Simulation summary

Task: estimate the r2SCAN+rVV10 on rev-vdW-DF2 geometries result for an ordered monolayer of the carboxylic acid C5H10O2 (R-COOH → RCOO* + ½ H2, R = butyl) on bare Ni(111) (4.81 molecules per nm², 1 per cell) (remark: not checked against measurements; uncertain by about 0.2 μB).
Answer: Δμ$_{spin}$ of the ferromagnetic slab (coated − uncoated) 0.0 μB per molecule